Computed values

Zn<sub>5</sub>Sc<sub>3</sub> (No. 65) by TM (remark: doubtful: it includes the strain energy of another functional's geometry) => heat of formation -0.29 eV atom⁻¹
VHf<sub>2</sub>NbO<sub>8</sub> (No. 35) by optB88-vdW (remark: doubtful: it includes the strain energy of another functional's geometry) => heat of formation -3.29 eV atom⁻¹
Zn<sub>2</sub>LiGaSe<sub>4</sub> (No. 38) by DFT-PBEsol => heat of formation -0.72 eV atom⁻¹
Zr<sub>3</sub>CrAl<sub>2</sub>C<sub>2</sub> (No. 156) by DFT-PBEsol => heat of formation -0.51 eV atom⁻¹
SbN2F5 (Immm) by PET-MAD-S 1.6+D3(BJ) (machine-learned potential) => heat of formation -1.80 eV atom⁻¹
HfRuFeGe (No. 216) by MACE-MPA-0 (machine-learned potential) => heat of formation -0.45 eV atom⁻¹
Ga<sub>4</sub>BNAs<sub>4</sub> (No. 44) by DFT-r2SCAN => heat of formation -0.05 eV atom⁻¹
ErOs2 (Fd-3m) by DFT-r2SCAN => heat of formation -0.46 eV atom⁻¹
Sb<sub>2</sub>B<sub>3</sub>N<sub>5</sub> (No. 119) by MACE-MPA-0 (machine-learned potential) => heat of formation -0.06 eV atom⁻¹
BiOBr, isolated sheet by DFT (LDA) (remark: doubtful: it includes the strain energy of another functional's geometry) => heat of formation -1.40 eV atom⁻¹
Pb<sub>3</sub>P<sub>4</sub> (No. 215) by revTPSS => heat of formation 0.44 eV atom⁻¹
GdAsO4 (I41/a) by DFT-r2SCAN => heat of formation -2.57 eV atom⁻¹
LaPt<sub>2</sub>Zn<sub>2</sub> (No. 123) by DFT-HSE06 => heat of formation -0.94 eV atom⁻¹
Ti<sub>8</sub>C<sub>2</sub>N<sub>3</sub> (No. 12) by TM (remark: doubtful: it includes the strain energy of another functional's geometry) => heat of formation -1.28 eV atom⁻¹
Pb<sub>2</sub>Mo<sub>2</sub>NO<sub>5</sub> (No. 123) by DFT-PBEsol => heat of formation -1.41 eV atom⁻¹
Cd6S5Se (P31m) by DFT-r2SCAN => heat of formation -0.79 eV atom⁻¹
MgZrO<sub>3</sub> (No. 38) by SevenNet-l3i5 (machine-learned potential) => heat of formation -2.70 eV atom⁻¹
ordered RuSi<sub>0.75</sub>Ge<sub>0.25</sub> (No. 146) by PBEsol+SOC (remark: doubtful: it includes the strain energy of another functional's geometry) => heat of formation -0.59 eV atom⁻¹
MgCu<sub>3</sub>S<sub>2</sub>Se<sub>2</sub> (No. 160) by DFT-HSE06 (remark: doubtful: it includes the strain energy of another functional's geometry) => heat of formation -0.34 eV atom⁻¹
ordered Al<sub>0.8</sub>Ga<sub>0.2</sub>P<sub>0.6</sub>As<sub>0.4</sub> (No. 8) by DFT-PBEsol => heat of formation -0.49 eV atom⁻¹
LiNbRuPb (No. 216) by PET-OMat-S+D3(BJ) (machine-learned potential) => heat of formation -0.13 eV atom⁻¹
CaCo<sub>2</sub>Si<sub>2</sub> (No. 139) by MS0 => heat of formation -0.46 eV atom⁻¹
Mg<sub>2</sub>In<sub>6</sub>N (No. 225) by rMS-RPBEl => heat of formation 0.21 eV atom⁻¹
ordered Si<sub>0.125</sub>Ge<sub>0.875</sub>N<sub>2</sub> (No. 148) by DFT-r2SCAN (remark: doubtful) => heat of formation 0.04 eV atom⁻¹